* PtSb on a N-terminated diamond(110) substrate: r2SCAN meta-GGA interface energy 6.32 J/m²
* LaRh₂ on an AlGaN₂(0001) substrate: r²SCAN with HSE06 band edges (remark: this method failed its lab check) electron barrier 1.38 eV, hole barrier 2.80 eV
* In_Si substitutional impurity at the ScSi(010)∥Si(001) interface, 1.69×10¹⁴/cm²: HSE06 hybrid DFT (remark: a nearly equal site gives another shift; the Fermi level reaches a band edge; a lone dopant may differ; an idealized interface; the same calculation in r2SCAN failed its lab check) shift of the electron barrier (doped less clean) 0.10 eV
* amorphous Hf₂La₂O₇/4H-SiC gate stack: r2SCAN meta-GGA (remark: a learned potential made the glass) insulator density 7.391 g/cm³, insulator's optical permittivity 4.081
* SrTiO₃(110) [Pm3̄m]/CaPtF₆(011̄2) [R3̄] interface: r²SCAN+rVV10 work of separation 1.06 J/m², shortest distance across 2.19 Å, interface dipole -0.29 eV
* SrMoO₄(001) (scheelite structure)/Ni(001) interface: r²SCAN+rVV10 with HSE06 band edges electron barrier 0.97 eV
* LaLuO3/PbZrO3 on PbZrO3(001): a dielectric-dependent hybrid + SOC (remark: this method failed a lab check: barrier for electrons) electron barrier from the first layer into the second -2.719 eV
* P63/mmc TlInS2(0001) on Ibam Ba2ZnAs2(110): r²SCAN+rVV10 with HSE06 band edges valence offset (film less substrate) -0.69 eV, conduction offset (film less substrate) -1.03 eV
* 2D heterostructure ZrSSe/Mo₀.₂₅W₀.₇₅Se₂: r²SCAN+rVV10 binding energy 15.72 meV/Å², spacing 3.508 Å, interface dipole 0.103 eV
* Ag₃Sb on an AlGaN₂(101̄0) substrate: r2SCAN meta-GGA interface energy 1.68 J/m²
* YAg(110) [Pm3̄m]/ZnSe(110) [F4̄3m] interface: r²SCAN+rVV10 (remark: this method failed a lab check: work of separation) work of separation 1.65 J/m²
* Fm-3m LuS(100) on Pbam Bi2Al4O9(010): r²SCAN+rVV10 shortest distance across 1.94 Å, interface dipole -1.20 eV
* GeSe(100) [Pnma] with a Te(101̄0) [P3₁21] overlayer: r²SCAN+rVV10 with HSE06 band edges valence offset (film less substrate) 0.34 eV, conduction offset (film less substrate) -0.58 eV
* film of TaP(001) [I4₁md] on Ga₂O₃(011̄2) [R3̄c]: r²SCAN+rVV10 with HSE06 band edges (remark: this method failed a lab check: a barrier's change between two metals on one substrate) electron barrier 0.52 eV, hole barrier 4.12 eV
* I41/amd Sn(110) on Pnma BaBr2(001): r²SCAN+rVV10 shortest distance across 3.22 Å, interface dipole 0.33 eV
* PtSn on α-Ga2O3(0001): r2SCAN meta-GGA interface energy 1.27 J/m²